First-principles data

compound & space group & functional & volume [Å³/atom] \\
\hline
tetragonal As2 Mn2 Na1 & No. 129 & r2SCAN meta-GGA & 24 \\
LiCo6Si4P2 & P6/mmm & DFT (PBE) & 12 \\